At the r2SCAN+rVV10//rev-vdW-DF2 level, the reaction Ru(Me-amd)* + O* → Ru* + CH3NC(CH3)(O)NCH3* on Ru(10-15) (Me-amd: N,N'-dimethylacetamidinate) (remark: this method puts whole depositions too far uphill) shows an energy of reaction with all species adsorbed separately of 1.14 eV.
According to rev-vdW-DF2, the ring-opening step cyclo[CCCHCHCH]* -> CHCHCHCC* on the Mo(111) surface (remark: not checked against measurements) has an energy of reaction with all species adsorbed separately of -0.28 eV.
At the r2SCAN+rVV10 level, the etch step (*Si)3Si(OH) + HCl(g) → (*Si)3SiCl + H2O(g) (HCl replacing OH) on fully OH-capped Si(111) (1:1 ratio of OH to top-layer Si) (A_cell = 1.15 nm²) (remark: not checked against measurements) shows a ΔE (separated reactants → separated products) of -0.19 eV, an energy of the adsorbed products relative to the separated reactants of -0.44 eV and a desorption energy E_des of the volatile product of 0.25 eV.
At the rev-vdW-DF2 level, the reaction CH3O* → HCHO* + H* on W(110) (remark: not checked against measurements) shows an energy of reaction with all species adsorbed separately of -0.39 eV.
According to optB88-vdW//rev-vdW-DF2, CH3NH2* → CH2NH2* + H* on Ni/Si-terminated NiSi(111) (remark: not checked against measurements) has an energy of reaction with all species adsorbed separately of -0.25 eV.
According to optB88-vdW//rev-vdW-DF2, the reaction Co(iPr-amd)2* → Co(iPr-amd)* + iPr-amd* on Al/Co-terminated CoAl(110) (iPr-amd: N,N'-diisopropylacetamidinate) (remark: this method puts whole depositions too far uphill; the program warned about an electronic state) has an energy of reaction with all species adsorbed separately of -1.06 eV.
According to HSE06-D3(BJ)//r2SCAN+rVV10, the reaction [CHO2]* + Ru(EtCp)2 → EtCp* + [CHO2]Ru(EtCp) (Ru(EtCp)2 = bis(ethylcyclopentadienyl)ruthenium) at a full inhibitor layer of HCOOH (bound by HCOOH + OH* → CHO2* + H2O; 4.1 per nm²), less one molecule per cell, on non-crystalline SiO2 with 4.1 surface OH groups per square nanometer (in-plane cell area 1.45 nm²) (remark: not checked against measurements; one patch of a glass that a learned potential made; the separated products may be too high; the slab has a lower form) has a ΔE_rxn (separated reactants → separated products) of 2.52 eV.
At the rev-vdW-DF2 level, conversion of the ring species cyclo[CCCH2CH2CCCH2CH]* to cyclo[CCCH2CHCCCHCH2]* with release of H* onto Rh(211) (remark: not checked against measurements) shows an energy of reaction with all species adsorbed separately of -0.08 eV.